First-principles data

Sr2Pd4As3 (I-4m2), (100) surface, 6.4 Å film
functional: SCAN+rVV10
remark: doubtful
density of states within about 0.2 eV of the Fermi level: 0.455 states/eV per atom

TiIrAu, (100) film, approximately 13 Å thick, indexed in the ordered unit cell, with Pt on the outermost Au sites
functional: PBEsol
work function: 4.85 eV